Calculations on a single N adatom on bare Ti-terminated TiN(111) with rev-vdW-DF2 yield a nearest Ti neighbor distance at the minimum-energy binding site of 1.93 Å, a vertical distance above the outermost atom of the clean surface, at the minimum-energy site of 1.13 Å, a Bader charge at the preferred adsorption site of -1.44 e and an adatom spin moment magnitude (Hirshfeld) at the preferred adsorption site of 0.00 μ_B.